{"compound": "gas-phase ion-pair formation e⁻ + InMe2(OCH2CF3) → InMe(OCH2CF3)⁺ + CH3⁻ + e⁻", "method": "B2GP-PLYP-D3(BJ)//ωB97X-D3(BJ)", "remark": "not checked against measurements", "thermodynamic threshold energy at 0 K [eV]": 9.23}
{"compound": "gas-phase ion-pair formation e⁻ + Sc(vinyl)Cl2 → ScCl2⁺ + C2H3⁻ + e⁻", "method": "PBE0-D3(BJ)//ωB97X-D3(BJ)", "remark": "not checked against measurements", "thermodynamic threshold energy at 0 K [eV]": 10.01}
{"compound": "gas-phase dissociative electron attachment e⁻ + ZrCp(OH) → Zr(OH)⁻ + Cp", "method": "PBE0-D3(BJ)//ωB97X-D3(BJ)", "remark": "not checked against measurements", "thermodynamic threshold energy at 0 K [eV]": 4.10}
{"compound": "electron-attachment-induced fragmentation of vapor-phase TiOBr2 into TiBr2⁻ and neutral O", "method": "ωB97M-V//ωB97X-D3(BJ)", "remark": "not checked against measurements; unsure, as CCSD(T) disagrees; a ground state's spin is unsure", "thermodynamic threshold energy at 0 K [eV]": 4.81}
{"compound": "the gas-phase dissociative ionization e⁻ + InH2(NHMe) → InH2⁺ + NHMe + 2 e⁻", "method": "PBE0-D3(BJ)//ωB97X-D3(BJ)", "remark": "not checked against measurements", "thermodynamic threshold energy at 0 K [eV]": 9.53}
{"compound": "gas-phase ion-pair dissociation e⁻ + HOCO → CO2⁺ + H⁻ + e⁻", "system": "parent molecule: hydroxyformyl radical", "method": "B2GP-PLYP-D3(BJ)//ωB97X-D3(BJ)", "remark": "not checked against measurements", "thermodynamic threshold energy at 0 K [eV]": 13.24}
{"compound": "gas-phase DI channel e⁻ + RuO2I → 2e⁻ + RuOI⁺ + O", "method": "r2SCAN-D4//ωB97X-D3(BJ)", "remark": "not checked against measurements; a ground state's spin is unsure", "thermodynamic threshold energy at 0 K [eV]": 14.28}
{"compound": "the gas-phase dissociative electron attachment e⁻ + B(CH2SiMe3)Cl2 → BCl2⁻ + CH2SiMe3", "method": "ωB97M-V//ωB97X-D3(BJ)", "remark": "not checked against measurements", "thermodynamic threshold energy at 0 K [eV]": 3.31}
{"compound": "gas-phase dissociative electron attachment e⁻ + HiPr-amd → (CH3)2CHNC(CH3)NH + iPr⁻", "system": "parent molecule: N,N'-diisopropylacetamidine", "method": "PBE0-D3(BJ)//ωB97X-D3(BJ)", "remark": "not checked against measurements", "thermodynamic threshold energy at 0 K [eV]": 3.66}
{"compound": "the gas-phase dissociative electron attachment e⁻ + Nb(O)H3 → Nb(O)H2⁻ + H", "method": "CCSD(T)//ωB97X-D3(BJ)", "remark": "not checked against measurements; some of this molecule's thresholds have a large triples correction", "thermodynamic threshold energy at 0 K [eV]": 1.47}
{"compound": "the gas-phase dissociative electron attachment e⁻ + SnClBr → SnCl⁻ + Br", "method": "B2GP-PLYP-D3(BJ)//ωB97X-D3(BJ)", "remark": "not checked against measurements", "thermodynamic threshold energy at 0 K [eV]": 2.09}
{"compound": "electron-impact polar dissociation of AgO gas to O⁻ + Ag⁺", "method": "ωB97M-V//ωB97X-D3(BJ)", "remark": "not checked against measurements", "thermodynamic threshold energy at 0 K [eV]": 7.90}
{"compound": "the gas-phase dissociative electron attachment e⁻ + CuCl(CNMe) → CuCl⁻ + CNMe", "system": "CNMe: methyl isocyanide", "method": "PBE0-D3(BJ)//ωB97X-D3(BJ)", "remark": "not checked against measurements", "thermodynamic threshold energy at 0 K [eV]": 0.92}
{"compound": "gas-phase dissociative ionization e⁻ + CrMe → Cr⁺ + CH3 + 2 e⁻", "method": "r2SCAN-D4//ωB97X-D3(BJ)", "remark": "not checked against measurements", "thermodynamic threshold energy at 0 K [eV]": 9.19}
{"compound": "gas-phase ion-pair formation e⁻ + ZnMePh → ZnPh⁺ + CH3⁻ + e⁻", "method": "PBE0-D3(BJ)//ωB97X-D3(BJ)", "remark": "not checked against measurements", "thermodynamic threshold energy at 0 K [eV]": 10.22}
{"compound": "electron-attachment-induced fragmentation of vapor-phase AuCl(N2) into Au(N2)⁻ and neutral Cl", "method": "r2SCAN-D4//ωB97X-D3(BJ)", "remark": "not checked against measurements", "thermodynamic threshold energy at 0 K [eV]": 2.21}
{"compound": "gas-phase dissociative ionization e⁻ + AsH2(iPr) → AsH2⁺ + iPr + 2 e⁻", "method": "r2SCAN-D4//ωB97X-D3(BJ)", "remark": "not checked against measurements", "thermodynamic threshold energy at 0 K [eV]": 11.87}
{"compound": "gas-phase reaction e + TiF(OH) → Ti(OH) + F⁺ + 2e", "method": "B2GP-PLYP-D3(BJ)//ωB97X-D3(BJ)", "remark": "not checked against measurements; a ground state's spin is unsure", "thermodynamic threshold energy at 0 K [eV]": 24.03}
{"compound": "the gas-phase dissociative electron attachment e⁻ + HfCl3(NEt2) → HfCl3⁻ + NEt2", "method": "r2SCAN-D4//ωB97X-D3(BJ)", "remark": "not checked against measurements", "thermodynamic threshold energy at 0 K [eV]": 2.92}
{"compound": "the gas-phase dissociative ionization e⁻ + CoOCl2 → CoOCl⁺ + Cl + 2 e⁻", "method": "CCSD(T)//ωB97X-D3(BJ)", "remark": "not checked against measurements; some of this molecule's thresholds have a large triples correction; a ground state's spin is unsure; spin-contaminated", "thermodynamic threshold energy at 0 K [eV]": 12.79}
{"compound": "the gas-phase ion-pair formation e⁻ + MoO2Et → MoO2⁻ + C2H5⁺ + e⁻", "method": "PBE0-D3(BJ)//ωB97X-D3(BJ)", "remark": "not checked against measurements", "thermodynamic threshold energy at 0 K [eV]": 9.18}
{"compound": "formation of the CO⁺/MnCl(CO)3⁻ ion pair in electron collisions with free MnCl(CO)4 molecules", "method": "PBE0-D3(BJ)//ωB97X-D3(BJ)", "remark": "not checked against measurements; the double hybrid and the other functionals disagree", "thermodynamic threshold energy at 0 K [eV]": 12.87}
{"compound": "gas-phase ion-pair formation e⁻ + Ni(CO)3(py) → Ni(CO)2(py)⁻ + CO⁺ + e⁻", "system": "py: pyridine", "method": "PBE0-D3(BJ)//ωB97X-D3(BJ)", "remark": "not checked against measurements", "thermodynamic threshold energy at 0 K [eV]": 14.33}
{"compound": "electron-impact production of O⁺ from gaseous MoO with neutral Mo and 2 free electrons in the final state", "method": "ωB97M-V//ωB97X-D3(BJ)", "remark": "not checked against measurements", "thermodynamic threshold energy at 0 K [eV]": 18.95}
{"compound": "the gas-phase ion-pair formation e⁻ + Fe(CO)3(NCMe) → Fe(CO)2(NCMe)⁻ + CO⁺ + e⁻", "system": "NCMe: acetonitrile", "method": "r2SCAN-D4//ωB97X-D3(BJ)", "remark": "not checked against measurements", "thermodynamic threshold energy at 0 K [eV]": 14.43}
{"compound": "gas-phase dissociative electron attachment e⁻ + CuCl(CNMe) → CuCl + CNMe⁻ (as loosely held pieces)", "system": "CNMe: methyl isocyanide", "method": "r2SCAN-D4//ωB97X-D3(BJ)", "remark": "not checked against measurements", "thermodynamic threshold energy at 0 K [eV]": 2.77}
{"compound": "gas-phase dissociative ionization e⁻ + Pd(allyl)F → PdF + allyl⁺ + 2 e⁻", "method": "CCSD(T)//ωB97X-D3(BJ)", "remark": "not checked against measurements", "thermodynamic threshold energy at 0 K [eV]": 11.16}
{"compound": "gas-phase ion-pair formation e⁻ + RhCp(PMe3) → RhCp⁻ + PMe3⁺ + e⁻", "method": "r2SCAN-D4//ωB97X-D3(BJ)", "remark": "not checked against measurements; a ground state's spin is unsure", "thermodynamic threshold energy at 0 K [eV]": 8.96}
{"compound": "gas-phase dissociative electron attachment e⁻ + MgCp(SH) → Mg(SH)⁻ + Cp", "method": "CCSD(T)//ωB97X-D3(BJ)", "remark": "not checked against measurements", "thermodynamic threshold energy at 0 K [eV]": 2.20}
{"compound": "the gas-phase dissociative electron attachment e⁻ + RuCl(CO) → Ru(CO)⁻ + Cl", "method": "r2SCAN-D4//ωB97X-D3(BJ)", "remark": "not checked against measurements; a ground state's spin is unsure", "thermodynamic threshold energy at 0 K [eV]": 2.41}
{"compound": "the gas-phase dissociative electron attachment e⁻ + MoCl5(SMe) → MoCl4(SMe) + Cl⁻", "method": "r2SCAN-D4//ωB97X-D3(BJ)", "remark": "not checked against measurements", "thermodynamic threshold energy at 0 K [eV]": -2.33}
{"compound": "gas-phase dissociative ionization e⁻ + CuCp(OH) → CuCp⁺ + OH + 2 e⁻", "method": "B2GP-PLYP-D3(BJ)//ωB97X-D3(BJ)", "remark": "not checked against measurements", "thermodynamic threshold energy at 0 K [eV]": 9.76}